{"compound": "shorted metal-ferroelectric-metal structure of Pca2_1 Hf0.5Zr0.5O2(001) with W(110) as top and bottom electrodes", "system": "8 cation planes thick, ordered alloy, bcc W strained to fit the film, abrupt single-domain model, polarization relative to cubic fluorite, Ti replacing the metal in the top electrode's first plane", "method": "r2SCAN+rVV10", "remark": "not checked against measurements; a band edge is near the Fermi level in r2SCAN+rVV10, so carriers may spill into the film; electrons in the film probably pin an interface's barrier", "ferroelectric modulation of the two-interface mean electron barrier (P↑ minus P↓) [eV]": -0.79}